Calculated properties

Formula & System & Method & Remark & Computed mean energy of the lowest minority-spin Cd p level in the gap (above the valence band edge) [eV] & Computed bottom of the lowest minority-spin Cd p level in the gap (above the valence band edge) [eV] & Computed top of the lowest minority-spin Cd p level in the gap (above the valence band edge) [eV] & Filling of the lowest minority-spin Cd p level in the gap [%] & Share on Cd of the lowest minority-spin Cd p level in the gap [%] \\
\hline
4H-SiC (P63mc) doped with 7.6×10²⁰ cm⁻³ Cd (1.56% of the C sublattice) & periodic array of neutral dopants, site beside 4 Si (hexagonal), at the undoped r2SCAN lattice, site symmetry 3m, no spin-orbit coupling & LAK on r2SCAN geometries & not checked against measurements & 1.91 & 1.85 & 1.96 & 100 & 28 \\